When FeMn (Cmme) is calculated with revTPSS, the calculated E_gap is 0.0 eV.
When NbTiVS6 (Cm) (-2.25% uniaxial strain along [010], other dimensions held) is calculated with rev-vdW-DF2, the magnetization M is 0.2 μ_B/atom.
We ran OFR2 on CuRuCaSi2 (I-4m2) (-1.5% biaxial strain in the (001) plane, other dimensions held) (remark: doubtful) and found that its energy difference ΔE with respect to the unstrained lattice is 6.372 meV/atom.
When Cu3SbTe4 (I-42m) (+2% biaxial strain in the (001) plane) is calculated with DFT-r2SCAN, the strain component in the direction normal to (001) is -2.448 %.
When HfO (P-62m) (-2% uniaxial strain along [11-20]) is calculated with HSE12s+SOC, the calculated minimum direct band gap is 0.467 eV.
We ran DFT-PBEsol on AlPtCoZr (F-43m) and found that its electronic density of states near the Fermi level (within about 0.2 eV) is 0.812 states/eV per atom, its mean Fermi speed is 2.827 10⁵ m/s, its spin polarisation near the Fermi level is -19.76 % and its largest atomic spin magnetic moment is 1.104 μ_B.
When LiS (F-43m) is calculated with DFT-PBEsol, the volume is 20 Å3/atom.
We ran PBEsol+SOC on Mn2LaGeSi (I4mm) and found that its calculated E_gap is 0.0 eV.
We ran rVV10 on ReTiV2S8 (Pmm2) (Pmm2 order with 0% unlike pairs) and found that its volume is 18 Å3/atom.
We ran HSEsol on Ir3Te2 (R32) and found that its calculated E_gap is 0.0 eV.
We ran DFT-PBEsol on Sc2AsSe (Pmmn) and found that its ΘD (elastic) is 407.4 K.
When Mg3S2Se (Cm) is calculated with DFT-r2SCAN, the volume is 24 Å3/atom.
When ordered Sn0.5Ge0.5Pb2 (P-3m1) is calculated with DFT-PBEsol, the formation energy from the elements is 0.3 eV atom⁻¹.
We ran DFT-PBEsol on Ti4HfSiN2 (P-6m2) and found that its volume is 13 Å3/atom.
When ordered Ti2Mo0.5W0.5Ni (P4/mmm) is calculated with DFT-PBEsol, the formation energy from the elements is -0.2 eV atom⁻¹.
We ran SevenNet-l3i5 (machine-learned potential) on ordered In0.5Al0.5Te (Cm) and found that its volume is 33 Å3/atom.